Calculated properties

| crystal | system | method | remark | reactant complex energy with respect to the isolated molecule and the empty glass [eV] |
|---|---|---|---|---|
| borophosphosilicate glass with three B and two P to 14 Si (modelled as Si28B6P4O75) | reaction B-O + HF → B-F + H-O of one molecule with one B-O bond, at one 1.36 Å bond picked as typical, with the attacked B bonded to 3 O, and the leaving O to 1 B and 1 Si at an angle of 127° to the bond | PBE0-D3(BJ) on r2SCAN+rVV10 geometries | not checked against measurements; the glass is a bond-switching model | -0.62 |